Computed values

compound, system, method, remark, result
amorphous InGaZnO4 (a-InGaZnO4), "Zn atom (bonded to 4 O; 3.68 Å from the defect) at an O vacancy (charge 0; the missing O was bonded to 2 Ga and 1 Zn; nearest metals Ga at 1.4 Å, Ga at 1.5 Å, Zn at 2.8 Å, In at 2.9 Å and In at 3.4 Å)", LAK on r2SCAN geometries, such values missed their lab check; a learned potential made the glass; includes a lasting rearrangement of the glass, ⁶⁷Zn C_Q 25.0 MHz
amorphous In-Ga-Zn oxide (In:Ga:Zn = 1:3:6), "Zn atom (with a share of the trapped electrons; neighbours O at 1.97, 1.98 and 2.02 Å; nearest metal Zn at 2.34 Å; 3.72 Å from the defect) at interstitial H (charge -1; as a hydroxyl; nearest metals Zn at 2.4 Å, Zn at 2.5 Å, Ga at 2.8 Å, Ga at 2.9 Å and Zn at 2.9 Å)", LAK on r2SCAN geometries, "such values missed their lab check; a learned potential made the glass; it may ionize in a larger cell; metals trap two of the electrons, and in HSE06 such forms are almost never as stable as charge +1", ⁶⁷Zn C_Q 11.4 MHz; EFG tensor asymmetry 0.81
a-InZnO (In:Zn = 1:3), "Zn atom (bonded to 4 O; 3.87 Å from the defect) at an O vacancy holding one H (charge +1; as H on metal; the missing O was bonded to 2 In and 2 Zn; nearest metals Zn at 1.8 Å, Zn at 2.3 Å, In at 2.5 Å, In at 2.6 Å and Zn at 2.8 Å)", HSE06 on r2SCAN geometries, such values missed their lab check; a learned potential made the glass, ⁶⁷Zn C_Q 17.1 MHz
a-InGaZnO (In:Ga:Zn = 1:1:4), "Zn atom (bonded to 4 O; 3.23 Å from the defect) at an O vacancy holding one H (charge -1; as H on metal; the missing O was bonded to 1 Ga and 2 Zn; nearest metals Ga at 1.9 Å, Zn at 2.0 Å, Zn at 2.5 Å, Zn at 3.5 Å and Zn at 3.6 Å)", HSE06 on r2SCAN geometries, "such values missed their lab check; a learned potential made the glass; metals trap two of the electrons, and in HSE06 such forms are almost never as stable as charge +1; includes a lasting rearrangement of the glass", ⁶⁷Zn C_Q 14.1 MHz